| formula | system | functional | remark | total carbon spin population [electrons] | total silicon spin population [electrons] |
|---|---|---|---|---|---|
| 3C-SiC | V$_{Si}$ center, 3C, q = +1, S = 1/2, approx. C2v | DD-PBE0 on HSE06 geometries | a lower, rearranged state exists; the state is in doubt; may be spin-contaminated | 0.95 | 0.05 |